Calculated properties

Within r²SCAN+rVV10, a (121)-oriented surface of Pd4Sc3Ge4 (Immm) is found to have a surface energy of 1.46 J/m2.
Within r²SCAN+rVV10, a (211)-oriented surface of Cd2Zr3O (P4_132) is found to have a surface energy of 1.81 J/m2.
Within r2SCAN, a (102)-oriented surface of CdCuAgSiTe4 (I-4) is found to have a surface energy of 0.33 J/m2.
A (221)-oriented surface of V3B2 (P4/mbm) was studied in r2SCAN, where its surface energy equals 3.87 J/m2.
Within r²SCAN+U+rVV10, a (100)-oriented surface of Fe2Cu3CaSb2O12 (Pn-3) (remark: may be polar) is found to have a surface energy of 1.63 J/m2.
A (111)-oriented surface of AlBeTa4 (P4/mcc) was studied in r2SCAN, where its surface energy equals 2.98 J/m2.
A (411)-oriented surface of Au5Pt4 (I4/mmm) was studied in r2SCAN, where its surface energy equals 1.31 J/m2.
Within r2SCAN, a (10-1)-oriented surface of Co2GeAs (P2_1/c) (no spin) is found to have a surface energy of 1.72 J/m2.